* PdVTe4, Cr atom occupying a vanadium lattice site in a sheet, substitution level 1/6: SevenNet-0 (machine-learned potential) ΔE_sub 0.45 eV
* Au6Si (P4/mmm), Pt atom occupying an Au lattice site (site 2 of 3), substitution level 1/24: PET-OMAD-S (machine-learned potential) ΔE_sub 0.30 eV
* chalcopyrite MgSiP2, Zr atom occupying a Mg lattice site, substitution level 1/10: PET-OMat-S (machine-learned potential) ΔE_sub 1.07 eV
* ordered AlP0.25As0.75 (Pmn2_1), Ti atom occupying an Al lattice site (site 3 of 4), substitution level 1/16: HSE06 hybrid DFT (remark: doubtful: it includes the strain energy of another functional's geometry) ΔE_sub 0.59 eV
* Si2GeSn (R-3m), Co substituting for Si (next to 3 Ge and 1 Sn), 1 in 16: MACE-MPA-0 (machine-learned potential) ΔE_sub 1.22 eV
* ZnSbI (C2/c), In substituting for Zn, 1 in 10: rVV10 (remark: doubtful) ΔE_sub 0.77 eV
* Al6GaP4As3 (Imm2), Ge atom occupying a P lattice site (site 2 of 2), substitution level 1/8: SevenNet-0 (machine-learned potential) ΔE_sub 1.42 eV
* Al5Co2 (P6_3/mmc), In atom occupying an Al lattice site (next to 10 Al and 3 Co), substitution level 1/20: HSE06 hybrid DFT ΔE_sub 1.02 eV
* scheelite-type VYO4, Au atom occupying a vanadium lattice site, substitution level 1/4: r2SCAN+rVV10 (remark: doubtful: it includes the strain energy of another functional's geometry) ΔE_sub 12.49 eV
* ZnS (P3m1), Sn atom occupying a S lattice site (site 8 of 8), substitution level 1/24: MACE-MPA-0 (machine-learned potential) ΔE_sub 3.89 eV
* Al7Cu2Ca3 (C2/m), Pd atom occupying a Cu lattice site, substitution level 1/6: GGA-PBEsol ΔE_sub -1.26 eV
* Al10NiMo (R-3), Mn atom occupying a Ni lattice site, substitution level 1/4: r2SCAN meta-GGA ΔE_sub -0.26 eV
* ordered W0.5Mo0.5GeSi (Amm2), Zr atom occupying a W lattice site, substitution level 1/6: MACE-MPA-0 (machine-learned potential) ΔE_sub -0.39 eV
* triclinic TaBiO4, Ru atom occupying a Ta lattice site (site 1 of 2), substitution level 1/4: SevenNet-l3i5 (machine-learned potential) ΔE_sub 7.40 eV
* Zr2YN3 (I4/mmm), O atom occupying a N lattice site (next to 1 Y and 5 Zr), substitution level 1/15: GGA-PBEsol (remark: doubtful) ΔE_sub -1.69 eV
* In4Pd3RhSr2 (C222), Hg atom occupying an In lattice site (site 2 of 3), substitution level 1/12: GGA-PBEsol ΔE_sub 0.39 eV